Within hybrid DFT (HSE06), K₂AgAuF₆ (space group I4/mmm) is found to have a computed E_gap of 0.96 eV.

Within hybrid DFT (HSE06), PaPuVO₆ (space group P3̄1c) is found to have a computed E_gap of 1.41 eV.

Within DFT (r2SCAN), RbScTi₂O₆ (space group C2/c) is found to have a computed E_gap of 3.73 eV.

LaGa2Br5 (space group C2/c) was studied in hybrid DFT (HSE06), where its computed E_gap equals 3.15 eV.

Within hybrid DFT (HSE06), Tl₂InMoF₆ (space group Pmmn) is found to have a computed E_gap of 2.79 eV.

scheelite-type NaIO₄ was studied in DFT (r2SCAN), where its computed E_gap equals 2.66 eV.

Within hybrid DFT (HSE06), TmNbO₄ (space group C2/c) (remark: 4f levels left out) is found to have a computed E_gap of 5.22 eV.

Within DFT (r2SCAN), Sc₂HfInC (space group P4/mmm) is found to have a computed E_gap of 0.00 eV.

Within DFT (r2SCAN), Y12Co5Te (space group Immm) is found to have a computed E_gap of 0.00 eV.

NiPt5 (space group Cmmm) was studied in DFT (r2SCAN), where its computed E_gap equals 0.00 eV.

Within DFT (r2SCAN), YbNiGa₄ (space group Cmcm) is found to have a computed E_gap of 0.00 eV.

Rb₂K₄Co₂O₅ (space group P4₂/mnm) was studied in hybrid DFT (HSE06), where its computed E_gap equals 2.86 eV.